Computed values

ωB97X-D3(BJ) run on gaseous PH2(hmds)⁺, doublet, cation of: (bis(trimethylsilyl)amino)phosphine finished: Hirshfeld charge on P = 0.40 e, Hirshfeld charge per terminal H on the central P atom = 0.06 e, Hirshfeld group charge of the hmds ligand = 0.48 e, Hirshfeld spin on P = 0.51, spin population (Hirshfeld) of each terminal hydrogen attached to the central phosphorus = 0.05, Hirshfeld spin population on the bis(trimethylsilyl)amido ligand = 0.39